Simulation summary

crystal; space group; functional; average electron effective mass [m₀]
cubic Mo2CaO4; #227; r2SCAN+U; 0.50